Calculated properties

NaLiCo2O4 in P2/m / DFT-PBE / cell parameter a: 5.018 Å / unit-cell edge length b: 2.893 Å / c-axis lattice parameter: 5.244 Å / D_calc: 4.876 g/cm³ / average nearest-neighbor distance: 2.008 Å / conventional-cell β: 108.7 deg
NbWO4 in Cmmm, under biaxial strain of +0.8% in the (001) plane / DFT-PBE / cell parameter a: 7.091 Å / unit-cell edge length b: 7.158 Å / c-axis lattice parameter: 2.782 Å / D_calc: 8.016 g/cm³ / average nearest-neighbor distance: 2.022 Å / shortest W–X distance (X in the first shell): 1.984 Å